- tetragonal scheelite bismuth vanadium tetraoxide [I4_1/a], Ir-for-vanadium substitution (Ir_V), site fraction 1/4: DD-r2SCANH (remark: doubtful: the moment doesn't fit the electron count, so bands are partly filled on this k-mesh) calculated largest energy gap near the Fermi level 0.324 eV, calculated E_LUMO − E_HOMO 0.000 eV, total spin magnetic moment of the cell 1.248 Bohr magnetons, maximum local spin moment 0.716 Bohr magnetons
- Co3PdNi2 [P-6m2]: DFT (r2SCAN) magnetization M 1.2 Bohr magnetons per atom
- orthorhombic LaFeSi2 [Cmcm], (100)-oriented surface, film thickness 6.2 Å: BEEF-vdW magnetization M 0.5 Bohr magnetons per atom
- A15 V3Au, Bi-for-vanadium substitution (Bi_V), site fraction 1/24: DFT (r2SCAN) density of electronic states g(E) within roughly 0.4 eV on either side of the Fermi level 1.230 states/eV per atom
- hexagonal Zr2AgZn6 [P6/mmm]: TPSS density of electronic states g(E) within roughly 0.4 eV on either side of the Fermi level 0.533 states/eV per atom
- rhombohedral Ga7Al7O12F2 [R-3], two widely spaced dopants: r2SCAN+SOC density of electronic states g(E) within roughly 0.4 eV on either side of the Fermi level 0.093 states/eV per atom
- rhombohedral YAgOSe [R-3m], (11-20)-oriented surface, film thickness 5.9 Å: SevenNet-l3i5 (machine-learned potential) (remark: doubtful: the cells may differ in a second way, such as a distortion that only some of them made, so their differences needn't come from the stated change) specific surface energy 0.5 J/m^2
- hexagonal AgIn3 [P-6m2]: SCAN+rVV10 density of electronic states g(E) within roughly 0.2 eV on either side of the Fermi level 0.419 states/eV per atom, average Fermi velocity 10.78 10⁵ m/s
- tetragonal CuZn2Al [I4/mmm], (100)-oriented surface, film thickness 7.5 Å: rev-vdW-DF2 (remark: doubtful: it includes the strain energy of another functional's geometry) specific surface energy 1.2 J/m^2
- MgCoCrS4 [Imma]: DFT-PBEsol maximum local spin moment 2.686 Bohr magnetons
- hexagonal Zr3Co2Ga4 [P-6]: DFT (r2SCAN) lattice parameter along the a axis 6.615 Å, c lattice constant 3.806 Å
- trigonal Hf2Zr2S7Se [P3m1], Br-for-S substitution (Br_S) (site 1 of 7), site fraction 1/28: r2SCAN+D3(BJ) ΔE_sub 0.2 eV